Computed values

| crystal | space group | method | nearest neighbours (Co–Al) [Å] | nearest neighbours (Rh–Al) [Å] | nearest neighbours (Ti–Co) [Å] | nearest neighbours (Ti–Rh) [Å] | nearest neighbours (Ti–Mn) [Å] |
|---|---|---|---|---|---|---|---|
| Al$_{2}$Rh$_{2}$CoMnTi$_{2}$ | P-4m2, no. 115 | r²SCAN | 2.59 | 2.59 | 2.59 | 2.59 | 2.64 |